Computed values

## thermal ALD growth of Mo on the Mo(321) surface by alternating pulses of CpMo(η3-allyl)(CO)2 and HCOOH, doses: 10 Pa for 2 s then 100 Pa for 10 s, with 5 s purges
a mean-field microkinetic model on optB88-vdW//rev-vdW-DF2 (worse than guessing on published processes) results
remark: this model missed its lab check; every site acts as a step edge in the model; the precursor already loosens a ligand as it lands; the model has no sink for the precursor's carbon, so any that stays limits growth; saturation is unsure, as dense layers rebuild the surface
lowest temperature of the ALD window (scanned from 50 to 400 °C): 350 °C